DFT results

intermetallic MgAl<sub>3</sub> [Cmmm, #65]
functional: DFT-PBE
density of states within about 0.2 eV of the Fermi level: 0.393 states/eV per atom

NbTi<sub>2</sub>CN<sub>2</sub> [Imm2, #44]
functional: WC
density of states within about 0.2 eV of the Fermi level: 0.368 states/eV per atom

platinum thallium silicide (Pt<sub>5</sub>TlSi) [P4/mmm, #123], +0.75% (001) biaxial strain
functional: DFT-PBE
density of states within about 0.2 eV of the Fermi level: 0.487 states/eV per atom

intermetallic Ru<sub>2</sub>PtNiAl<sub>4</sub> [R-3m, #166]
functional: DFT (LDA)
density of states within about 0.2 eV of the Fermi level: 0.363 states/eV per atom

bismuth ruthenium oxide (BiRuO<sub>3</sub>) [R3c, #161], +1.6% (0001) biaxial strain
functional: DFT-PBEsol
density of states within about 0.2 eV of the Fermi level: 0.704 states/eV per atom

intermetallic Ni<sub>3</sub>Sn<sub>4</sub> [C2/m, #12], +1.5% (001) biaxial strain, out-of-plane dimension fixed
functional: DFT-PBE
density of states within about 0.2 eV of the Fermi level: 0.468 states/eV per atom
energy relative to the unstrained cell: 5.312 meV/atom
mean in-plane stress, positive in tension: 3.065 GPa

lead arsenide (Pb<sub>4</sub>As) [I4/mmm, #139]
functional: DFT-PBEsol
density of states within about 0.2 eV of the Fermi level: 0.499 states/eV per atom

Pd<sub>2</sub>Pt<sub>4</sub>GeSi<sub>2</sub> [Immm, #71], +1.5% uniaxial deformation along [010]
functional: DFT-r2SCAN
density of states within about 0.2 eV of the Fermi level: 0.293 states/eV per atom
energy relative to the unstrained cell: 1.416 meV/atom
uniaxial stress, positive in tension: 1.921 GPa

iridium cobalt silicide (IrCoSi<sub>4</sub>) [R-3m, #166], P = 2 GPa
functional: r2SCAN+rVV10
density of states within about 0.2 eV of the Fermi level: 0.293 states/eV per atom

TiW [Cmmm], +3.6% shear strain between [010] and [100]
functional: DFT-PBE
density of states within about 0.2 eV of the Fermi level: 1.407 states/eV per atom
mean Fermi velocity: 3.961 10⁵ m/s
energy relative to the unstrained cell: 5.140 meV/atom
shear stress: 2.776 GPa

Ta2CrV2N5 [P3m1], +1% uniaxial strain along [0001]
functional: DFT-r2SCAN
density of states within about 0.2 eV of the Fermi level: 0.237 states/eV per atom

intermetallic AgPb<sub>3</sub> [I4/mmm, #139], +0.75% (100) biaxial strain
functional: DFT-PBEsol
density of states within about 0.2 eV of the Fermi level: 0.414 states/eV per atom
mean Fermi velocity: 9.954 10⁵ m/s
energy relative to the unstrained cell: 0.223 meV/atom
mean in-plane stress, positive in tension: 0.093 GPa

Co<sub>3</sub>Ti<sub>3</sub>GeSi<sub>2</sub> [P-6, #174]
functional: DFT-PBEsol
density of states within about 0.2 eV of the Fermi level: 0.770 states/eV per atom

chromium titanium hafnium nitride (CrTiHfN<sub>3</sub>) [I4mm, #107], [110]–[001] shear strain: +2.25%
functional: DFT-PBEsol
density of states within about 0.2 eV of the Fermi level: 0.361 states/eV per atom
spin polarisation near the Fermi level: -7.17 %
largest spin moment on one atom: 2.151 μB
energy relative to the unstrained cell: 1.842 meV/atom
shear stress: 2.618 GPa

cesium copper bismuth chloride (Cs<sub>2</sub>CuBiCl<sub>6</sub>) [P4/mmm, #123]
functional: DFT-PBEsol
remark: doubtful
density of states within about 0.2 eV of the Fermi level: 0.175 states/eV per atom

SnTaS<sub>3</sub>Se, sheet, strained +1% along both in-plane axes
functional: PW91
density of states within about 0.2 eV of the Fermi level: 0.348 states/eV per atom
energy relative to the unstrained cell: 1.527 meV/atom
mean in-plane stress, positive in tension: 0.677 N/m